DFT results

crystal; symmetry; system; method; remark; result
AuGaLa2Te5; Cmc21; 197Au Mössbauer spectroscopy; r²SCAN+rVV10; -; "QS(Au) 2.90 mm/s; principal component of the electric field gradient at the gold site 27.3 ×10²¹ V/m²; η_Q(Au) 0.10"
CoGeNi2; I4/mmm; -; r²SCAN + spin-orbit coupling; -; "MAE/V 0.21 MJ/m³; E_MCA 0.059 meV per magnetic atom; anisotropy field 1.0 T; magnetic hardness parameter 0.98; theoretical maximum energy product 55 kJ/m³"
B2Fe13La3; P6/mmm; -; r²SCAN + spin-orbit coupling; -; "m_L(B) with spins along the c direction -0.003 μ_B; m_L(B) with spins along the a direction -0.002 μ_B"
ordered TiFeIrIn0.5Ga0.5; P-4m2; -; r2SCAN; -; "principal component of the electric field gradient at the iridium site -1.56 ×10²¹ V/m²; η_Q(Ir) 0.54; size of the Ir NMR quadrupolar coupling C_Q 30.7 MHz; highest-frequency Ir NQR line 16.1 MHz"
Al6Au2Pt; Immm; -; r2SCAN; -; "principal component of the electric field gradient at the platinum site 2.05 ×10²¹ V/m²; η_Q(Pt) 0.24; principal component of the electric field gradient at the gold site 0.91 ×10²¹ V/m²; η_Q(Au) 0.37; size of the Au NMR quadrupolar coupling C_Q 12.0 MHz; highest-frequency Au NQR line 6.14 MHz"
C2Cs2O6Rb; C2/m; -; r2SCAN; -; "MFA critical temperature T_c 135 K; Curie–Weiss θ 135 K; magnon band width 628 meV; spin-wave stiffness 63 meV Å²; exchange stiffness coefficient 0.12 pJ/m"
Ba2BiO6Sb; R-3; substitutional tin on the bismuth site (Sn_Bi); r²SCAN with HSE06 band edges; -; classical barrier ΔE_b for non-radiative hole capture in the -1 charge state 0.38 eV
InIrMgTi; P4mm; -; r2SCAN; -; "principal component of the electric field gradient at the iridium site 2.88 ×10²¹ V/m²; η_Q(Ir) 0.00; size of the Ir NMR quadrupolar coupling C_Q 56.8 MHz; highest-frequency Ir NQR line 28.4 MHz"
La3RhGa; C2/m; -; r2SCAN; -; "principal component of the electric field gradient at the rhodium site 3.88 ×10²¹ V/m²; η_Q(Rh) 0.91; principal component of the electric field gradient at the gallium site 6.25 ×10²¹ V/m²; η_Q(Ga) 0.30; size of the Ga NMR quadrupolar coupling C_Q 25.8 MHz; highest-frequency Ga NQR line 13.1 MHz"
FePd4Ag2; R-3m; -; r²SCAN + spin-orbit coupling; -; "m_L(Fe) with spins along the c direction 0.076 μ_B; m_L(Fe) with spins along the a direction 0.046 μ_B"
Ca3CoGa3Ge2; P-62m; -; r2SCAN; -; "size of the Co NMR quadrupolar coupling C_Q 91.5 MHz; highest-frequency Co NQR line 18.8 MHz; principal component of the electric field gradient at the gallium site -7.36 ×10²¹ V/m²; η_Q(Ga) 0.24; size of the Ga NMR quadrupolar coupling C_Q 30.4 MHz; highest-frequency Ga NQR line 15.4 MHz"
MgNSc3; Pm; -; r2SCAN; -; "avg. Bader charge (Mg) -0.19 e; avg. Bader charge (N) -2.07 e"
BeKO9P3; P212121; temp. 300 K; r2SCAN; -; "lattice thermal conductivity (k_L) 1.5 W/m-K; lattice thermal conductivity without isotope scattering 1.5 W/m-K; phonon thermal diffusivity D_ph 0.79 mm²/s; heat-capacity-weighted phonon–phonon linewidth in per cent of frequency 2.3"
Sb2SeTe2; R3m; electrons in the conduction band; HSE06 + spin-orbit coupling; -; "maximum PF/τ at 300 K with a Seebeck coefficient of at least 100 μV/K in magnitude 3.6 ×10¹⁰ W/(m K² s); maximum PF/τ at 600 K with a Seebeck coefficient of at least 100 μV/K in magnitude 52 ×10¹⁰ W/(m K² s)"
Cu3VSe4; P-43m; -; HSE06 + spin-orbit coupling; -; Seebeck coefficient at zero doping and 900 K with 1/τ(E) ∝ DOS(E) 926 uV/K
Au2PtSn8; C2/m; 197Au Mössbauer spectroscopy; r2SCAN; -; "QS(Au) 1.39 mm/s; principal component of the electric field gradient at the gold site 12.7 ×10²¹ V/m²; η_Q(Au) 0.45"
Fe3Ir4Ni; I4/mmm; -; r2SCAN; -; "size of the Ir NMR quadrupolar coupling C_Q 223 MHz; highest-frequency Ir NQR line 114 MHz"
CuIrZn3; C2/m; -; r2SCAN; -; "principal component of the electric field gradient at the iridium site -2.15 ×10²¹ V/m²; η_Q(Ir) 0.62; size of the Ir NMR quadrupolar coupling C_Q 42.4 MHz; highest-frequency Ir NQR line 22.5 MHz"
Au2BaSi2; I4/mmm; -; r2SCAN; -; "principal component of the electric field gradient at the gold site -2.94 ×10²¹ V/m²; η_Q(Au) 0.00; size of the Au NMR quadrupolar coupling C_Q 38.9 MHz; highest-frequency Au NQR line 19.4 MHz"
Fe2Ni5V; Fmm2; -; r²SCAN + spin-orbit coupling; -; "m_L(Fe) with spins along the a direction 0.049 μ_B; m_orb(Fe) for M ∥ b 0.055 μ_B"
In3AlN4; Cm; In on Al's site, in equilibrium with the phases into which the crystal would decompose; r²SCAN with HSE06 band edges; Its formation energy is below zero at every Fermi level, so either the crystal takes up this defect in bulk, or a competing phase that would limit it isn't listed; formation energy ΔE_f with the Fermi level at the center of the bandgap -0.63 eV
Au2Ge2Sr5; Cmce; 197Au Mössbauer spectroscopy; r2SCAN; -; "QS(Au) -1.10 mm/s; principal component of the electric field gradient at the gold site -10.3 ×10²¹ V/m²; η_Q(Au) 0.24"
CrGeIr2; I4/mmm; -; r2SCAN; -; "principal component of the electric field gradient at the iridium site 11.3 ×10²¹ V/m²; η_Q(Ir) 0.00; size of the Ir NMR quadrupolar coupling C_Q 223 MHz; highest-frequency Ir NQR line 111 MHz"
BCuHg2S4; I-4; -; r2SCAN; -; "square root of the c-axis mean-square displacement (MSD) of S at 298 K 0.103 Å; rms vibrational amplitude of sulfur in a direction perpendicular to c at 298 K 0.096 Å"
HgMg2Se3; Cc; -; r²SCAN+rVV10; -; "principal component of the electric field gradient at the mercury site -0.88 ×10²¹ V/m²; η_Q(Hg) 0.99; size of the Hg NMR quadrupolar coupling C_Q 8.23 MHz; highest-frequency Hg NQR line 4.74 MHz"
Ni3Pt2; R-3m; -; r2SCAN; -; "CIELAB lightness 88; a* value 0.00; color parameter b* 3; chroma (C*_ab) 3"
O20Sn3Ti7; Cmmm; -; r²SCAN + spin-orbit coupling; -; undoped electrical conductivity over relaxation time at 900 K 1.1e-05 ×10¹⁸ per Ω m s
FeGeSbO6; P-31c; -; r²SCAN + spin-orbit coupling; -; "m_L(Fe) with spins along the c direction 0.014 μ_B; Fe orbital magnetic moment (spin quantization axis along [1 −1 0]) 0.017 μ_B"
Y(HCO2)3; R3m; -; r2SCAN; -; "single-axis rms displacement u_rms (Y, 0 K) 0.037 Å; single-axis rms displacement u_rms (H, 0 K) 0.145 Å; single-axis rms displacement u_rms (C, 0 K) 0.061 Å; single-axis rms displacement u_rms (O, 0 K) 0.064 Å"
CrNi2Pd6; C2/m; -; r²SCAN + spin-orbit coupling; -; "MAE/V 0.37 MJ/m³; E_MCA 0.098 meV per magnetic atom"
CuMnRbS2; I-4m2; -; r²SCAN + spin-orbit coupling; -; "m_L(Mn) with spins along the c direction 0.005 μ_B; Mn orbital magnetic moment (spin quantization axis along [110]) 0.007 μ_B"
Mg6O8Ti; Fm-3m; antisite magnesium on the titanium sublattice (Mg_Ti), at the allowed chemical potentials that minimize its formation energy; r²SCAN with HSE06 band edges; further charges may be stable; formation energy ΔE_f with the Fermi level at the center of the bandgap 1.60 eV